Task: estimate the r2SCAN+rVV10 result for tetragonal BaLa5Sb2Te4 in #123.
Answer: elastic shear modulus 29 GPa and Young's modulus 73 GPa

Q: What does GGA-PBEsol give for TiV2B4 in Immm?
A: The elastic shear modulus is 253 GPa and the Young's modulus is 584 GPa.

Task: estimate the r²SCAN result for orthorhombic MgCoCrO4 in #74.
Answer: elastic shear modulus 78 GPa and Young's modulus 206 GPa

Task: estimate the r²SCAN result for CaY12Zr2MoO24 in P-1.
Answer: elastic shear modulus 61 GPa and Young's modulus 159 GPa